Mg2Na3SbSe6 (C2/m, No. 12)
functional: HSE06
calculated band gap: 1.11 eV

LiRb2GeBr5 (Cmc2_1, No. 36)
functional: HSE06
calculated band gap: 3.24 eV

Pa3IBr7 (P3m1, No. 156)
functional: r2SCAN+rVV10
calculated band gap: 0.57 eV

PdP3O9 (P-1)
functional: HSE06
calculated band gap: 2.59 eV

CuTl2Cl3F (Cmmm, No. 65)
functional: HSE06
calculated band gap: 2.50 eV

SnCuPdIr (F-43m, No. 216)
functional: HSE06
calculated band gap: 0.00 eV

Cs3AgCu2Cl8 (C2/m)
functional: HSE06
calculated band gap: 1.03 eV

Cm2SeF4 (R-3m, No. 166)
functional: HSE06
calculated band gap: 4.38 eV